First-principles data

At the transition-state theory on r2SCAN+rVV10 level, the etch step F2(g) → F (on a further Si and a further Si) + F (on a further Si), with the surface's Si-Si parted (the first reaction of F2 near the C-Si back bond of (*Si)CF3; once the site has reacted with 2 F2; C in place of the reacting Si atom) on Si(100)-(2×1), with one F on each dimer atom (1.18 nm² cell) (remark: this method missed its lab check on barriers; another bond may react more easily; the saddle may be that of another motion) shows a log₁₀[r(1 Torr, 25 °C)/s⁻¹] for reaction from the gas phase (r per free site) of 4.3, a log₁₀[r(1 Torr, 250 °C)/s⁻¹] for reaction from the gas phase (r per free site) of 3.8, a log₁₀[r(1 Torr, 600 °C)/s⁻¹] for reaction from the gas phase (r per free site) of 3.7, a log10 of the rate constant in s⁻¹ for reaction from the adsorbed state at 25 °C of 11.1 and a log10 of the rate constant in s⁻¹ for reaction from the adsorbed state at 250 °C of 11.5.